Simulation summary

otherwise Cl-covered Si(001)-2×1 with rebonded SB steps, reaction CH3* + H* → CH4(g) (recombinative desorption) at two neighbouring rebonded atoms at a step's foot (Ge-CH3 and Ge-H), 4.73 nm² cell
functional: transition-state theory on RPBE//r2SCAN+rVV10
remark: r2SCAN+rVV10 missed its lab check on barriers; a state with two lone dangling bonds may have a lower, spin-polarized form
log10 of the rate constant in s⁻¹ at 400 °C: -2.8
log10 of the rate constant in s⁻¹ at 600 °C: 0.9
log10 of the rate constant in s⁻¹ at 800 °C: 3.2
log10 of the rate constant in s⁻¹ at 1000 °C: 4.8

otherwise Cl-covered Si(001)-2×1, reaction SiH3Cl(g) → SiH2Cl* + H* (dissociative adsorption) at the two atoms of one dimer (bare Si and bare Si), 2.36 nm² cell
functional: transition-state theory on rev-vdW-DF2//r2SCAN+rVV10
remark: r2SCAN+rVV10 missed its lab check on barriers
lg(k/s⁻¹) for passage over the barrier from the adsorbed state at 800 °C: 11.7
lg(k/s⁻¹) for passage over the barrier from the adsorbed state at 1000 °C: 11.9

Cu(111) with a terrace H density of 1.1 per nm², etch step *Cu + *H → CuH(g) (the Cu is an adatom, and takes H from the terrace), 0.88 nm² surface cell
functional: transition-state theory on r2SCAN+rVV10
remark: not checked against measurements; a higher saddle may lie on the way; the products lie above the transition state
log10 of the rate constant for crossing the barrier (in s⁻¹) at 25 °C: 8.9
log10 of the rate constant for crossing the barrier (in s⁻¹) at 250 °C: 10.4
log10 of the rate constant for crossing the barrier (in s⁻¹) at 600 °C: 11.2

hydroxylated monoclinic HfO2(-111), with 2.3 terminal OH and 2.3 bridging OH per nm², reaction O-SiMe2(NMe2)* + H2O → O-SiMe2(OH)* + HNMe2 (co-reactant's ligand exchange; following O-H* + SiMe2(NMe2)2 → O-SiMe2(NMe2)* + HNMe2; the grafted Si is bonded to one O of the surface), 1.31 nm² cell
functional: transition-state theory on RPBE//r2SCAN+rVV10
remark: r2SCAN+rVV10 missed its lab check on barriers; a higher saddle may lie on the way; the barrier may be largely the molecule's release from another site
common logarithm of the rate constant in s⁻¹ for the adsorbed reactant to cross the barrier at 400 °C: 1.0

amorphous Al₂O₃ with 7.2 F/nm², ligand transfer F* + Hacac → acac* + HF, which hands acac to a top Al atom (originally bonded to 2 O and 2 F), 1.11 nm² surface cell
functional: transition-state theory on ωB97M-V//r2SCAN+rVV10
remark: r2SCAN+rVV10 missed its lab check on barriers; a higher saddle may lie on the way; one patch of a glass that a learned potential made; the barrier may be largely the molecule's release from another site; the surface is metastable, as it has a lower form
lg(k/s⁻¹) at 150 °C, reactant already adsorbed: -2.1
lg(k/s⁻¹) at 250 °C, reactant already adsorbed: 0.7
lg(k/s⁻¹) at 350 °C, reactant already adsorbed: 2.6

otherwise H-covered Si(001)-2×1, with one C atom as the first atom's partner in its dimer, reaction Cl* + H* → HCl(g) (recombinative desorption) at neighbouring atoms of two dimers in one row (Si-Cl and Si-H), 2.36 nm² cell
functional: transition-state theory on HSE06-D3(BJ)//r2SCAN+rVV10 with a CCSD(T) cluster correction
remark: r2SCAN+rVV10 missed its lab check on barriers; a state with two lone dangling bonds may have a lower, spin-polarized form; the saddle may be that of another motion
log10 of the rate constant in s⁻¹ at 400 °C: -9.7
log10 of the rate constant in s⁻¹ at 600 °C: -4.0
log10 of the rate constant in s⁻¹ at 800 °C: -0.5
log10 of the rate constant in s⁻¹ at 1000 °C: 2.0

2×2-reconstructed GaN(0001) with N adatoms and H termination outside the reaction site, reaction NH2* + H* → NH3(g) (recombinative desorption) at an adatom and the nearest rest atom (N-H and Ga-NH2), 1.05 nm² surface cell
functional: transition-state theory on r2SCAN+rVV10
remark: this method missed its lab check on barriers; the products lie above the transition state
log10 of the rate constant in s⁻¹ at 700 °C: 3.3
log10 of the rate constant in s⁻¹ at 900 °C: 4.8
log10 of the rate constant in s⁻¹ at 1100 °C: 5.9

α-cristobalite SiO2(101) with 4.9 single silanols per nm², reaction O-HfCl3* + HCOOH → O-HfCl2(O2CH)* + HCl (co-reactant's ligand exchange; following O-H* + HfCl4 → O-HfCl3* + HCl; the grafted Hf is bonded to one O and one OH of the surface), 1.63 nm² cell
functional: transition-state theory on r2SCAN+rVV10
remark: this method missed its lab check on barriers; the products lie above the transition state; the saddle may be that of another motion
common logarithm of the rate constant in s⁻¹ for the adsorbed reactant to cross the barrier at 400 °C: 6.7